Simulation summary

- Ge1 O6 Ti2 (space group C222, #21): revPBE (remark: doubtful) mean electron effective mass 1.64 electron masses
- Al2SeS (space group P-6m2), Pb substituting for Al (next to 1 Al and 3 S), 1 in 16: LDA (remark: doubtful: it includes the strain energy of another functional's geometry) substitution energy 1.93 eV
- Ge1 Zr1 (space group Pnma, #62), (010) slab, 7.9 Å thick layer: MACE-MPA-0 (machine-learned potential) surface energy 1.50 J/m²
- CsCl-type CsI, (110) slab, 6.6 Å thick layer: HSE06@PBE calculated band gap 4.29 eV [expt.: bulk CsI (CsCl type, Pm-3m): band gap 6.1 eV]
- As1 In3 N1 Sb1 (space group P3m1, #156), (11-20) slab, 8.3 Å thick layer: PBEsol electron affinity 4.46 eV
- C1 Ge1 Si1 (space group P3m1, #156), (11-20) slab, 6.6 Å thick layer: PBE density of states within about 0.2 eV of the Fermi level 0.213 states/eV per atom
- Mn1 S2 (space group Pa-3, #205): PBE density of states within about 0.4 eV of the Fermi level 0.574 states/eV per atom, spin polarisation near the Fermi level -95.15 %, largest spin moment on one atom 1.067 μB [expt.: Mn1 S2 (pyrite, Pa-3): ordered moment 5 μB (for Mn)]
- FePt2Hg (space group P4/mmm), (110) surface, 8.1 Å film: PBE density of states within about 0.2 eV of the Fermi level 0.717 states/eV per atom
- C1 La1 Li3 Se1 (space group P3m1, #156), (11-20) slab, 10.1 Å thick layer: PBEsol ionization potential 2.96 eV
- SnGe2O6 (space group C2/c), (001) surface, 8.0 Å film: LAK (remark: doubtful: it includes the strain energy of another functional's geometry) surface energy 1.64 J/m²
- Ag4 C1 Ge1 S6 (space group Cm, #8), (010) slab, 11.8 Å thick layer: r²SCAN calculated smallest direct gap 1.049 eV
- C1 Hf1 (space group I4/mmm, #139), Sc dopant on a Hf site, biaxial ε∥ = +0.5% on (001), 12.5% Sc: PBE density of states within about 0.4 eV of the Fermi level 0.190 states/eV per atom
- Ti2STe2Se, sheet: WC (remark: doubtful: it includes the strain energy of another functional's geometry) energy of mixing from Ti2SSe3 and Ti2STe3 as such sheets 2.258 meV/atom
- SnSSe (space group P3m1), N substituting for S (site 2 of 3), 1 in 12: PET-OMat-S+D3(BJ) (machine-learned potential) substitution energy 2.80 eV
- Cd1 Cl8 Li6 (space group Fm-3m, #225): r²SCAN (remark: doubtful) hole mass (harmonic mean over directions) 1.512 m_e
- hcp Ag (space group P63/mmc), (0001) surface, 9.6 Å film: SCC-DFTB (tight binding) surface energy 1.07 J/m² [expt.: Ag (Fm-3m): mean surface energy 1.12 J/m² (polycrystal)]
- Al4 Ta1 Ti1 (space group Amm2, #38): PBE volume 16.0 Å³ per atom
- TiB (space group Pnma), (001) surface, 9.1 Å film: PBE work function 3.66 eV
- Cl1 Cu1, (110)-oriented film, about 9 Å thick, with fluorine in place of the outermost chlorine: MS2 calculated smallest direct gap 1.273 eV
- As1 In3 N1 P1 (space group P3m1, #156): r²SCAN lattice constant a 4.024 Å, lattice constant c 19.63 Å
- L10 NiPt (space group P4/mmm), (110) surface, 3.8 Å film: PBE surface energy 2.03 J/m²
- CsCl-type LaZn (space group Pm-3m), (110) surface, 13.3 Å film: PW91 (remark: doubtful: it includes the strain energy of another functional's geometry) surface energy 0.77 J/m²
- Ge (space group Ia-3, #206): PBE density 5.495 g/cm³, mean distance to the nearest neighbour 2.478 Å, lattice constant a 7.055 Å, mean distance from Ge to its 4 nearest neighbours 2.523 Å [expt.: density 5846 kg/m³ (δ, cubic, metastable, decompressed from high pressure), a = 6.932 Å (BC8, 298 K, metastable, recovered from high pressure, powder X-ray diffraction)]
- Cu3 Ni1 (space group Pm-3m, #221), (111) slab, 6.1 Å thick layer: EAM (force field) surface energy 1.54 J/m²
- AgSe (space group F-43m), neutral Se-on-Ag antisite, 32-atom cell: PBE mean outward shift of the defect site's first shell of neighbours -0.029 Å, largest shift of a host atom 0.065 Å
- TaZrN (space group P31m): TPSS density of states within about 0.4 eV of the Fermi level 0.448 states/eV per atom
- BiSb5Te9 (space group Cm), sheet, 2 layers: r²SCAN+rVV10 ionization potential 4.96 eV
- Os1 S2 (space group Pnnm, #58), (100) slab, 18.0 Å thick layer: PBEsol surface energy 2.35 J/m²
- As1 Ba1 Li2 Mg1 O8 P1 (space group P3, #143): PBE (remark: doubtful: it includes the strain energy of another functional's geometry) formation energy -2.31 eV per atom
- Ba1 Si1 (space group Cmcm, #63), (100) slab, 9.9 Å thick layer: PBE (remark: doubtful: it includes the strain energy of another functional's geometry) surface energy 0.75 J/m²
- Si4 Ta1 Ti3 (space group Pmmm, #47): PET-OMat-S (machine-learned potential) formation energy -0.46 eV per atom
- Ir1 Ru5 (space group P-6m2, #187): PBE density of states within about 0.4 eV of the Fermi level 0.866 states/eV per atom